SnBiSe₃ [R3̄] by BEEF-vdW → elastic stiffness coefficient c33 9.64 GPa, elastic stiffness coefficient c44 2.77 GPa, polycrystalline Poisson's ratio ν (Hill average) 0.264
GaBP₂ [P4̄m2], external pressure of 8 GPa by evGW0@r²SCAN → calculated Eg^dir 1.505 eV